Simulation summary

amorphous gallium-zinc oxide (1:2 Ga:Zn), Zn atom (neighbours O at 1.93, 1.98, 2.07 and 2.08 Å; nearest metal Zn at 2.81 Å), quenched structure 6, no defects
functional: LAK ΔSCF on r2SCAN geometries
remark: not checked against measurements; a learned potential made the glass
core-level Zn 2p binding-energy shift (relative to its element's mean in the defect-free film): 0.58 eV

amorphous InGaZnO_x (In/Ga/Zn molar ratio 1/1/2), Zn atom (with a share of the trapped electrons; neighbours O at 1.97, 2.05 and 2.12 Å; nearest metal In at 2.60 Å; 2.46 Å from the defect) at interstitial H (charge -1; as a hydroxyl; nearest metals Zn at 2.5 Å, Zn at 2.5 Å, Zn at 2.7 Å, Ga at 2.8 Å and In at 3.1 Å)
functional: r2SCAN ΔSCF
remark: not checked against measurements; a learned potential made the glass; it may ionize in a larger cell; metals trap two of the electrons, and in HSE06 such forms are almost never as stable as charge +1; includes a lasting rearrangement of the glass; without the cell's charged background, about 0.2 eV higher per unit of positive charge
core-level Zn 2p binding-energy shift (relative to its element's mean in the defect-free film): -0.46 eV